{"formula": "Cu₂O(110)/K₂SO₄(010) interface", "xc": "r2SCAN+rVV10 with HSE06 band edges", "Ev(Cu₂O) - Ev(K₂SO₄) [eV]": 3.60, "Ec(Cu₂O) - Ec(K₂SO₄) [eV]": -2.03}